At the rev-vdW-DF2 level, the band of the Si-O stretch of O bonded to Ga and Si (one mode per cell) at the reacting site after the step O-SiMe3* + GaMe3 → O-GaMe2* + SiMe4 (earlier: SiMe3(NMe2) binds at O-H and loses NMe2 as HNMe2) on (101) surface of α-cristobalite SiO2 with 4.9 Q³ silanols/nm² (cell area 1.6 nm²) (remark: such values missed their lab check in r2SCAN+rVV10; the product may have lower forms) shows a harmonic frequency ω of 979 1/cm.